ωB97M-V//r2SCAN+rVV10 gives the reaction Ga* + F* + Sn(acac)2(g) → Ga(acac)* + SnF(acac)(g) at a top Ga atom (originally bonded to 5 F) on amorphous form of GaF3 (1.39 nm² supercell) (remark: not checked against measurements; one site of one small amorphous model) a ligand-uptake reaction energy of -1.19 eV.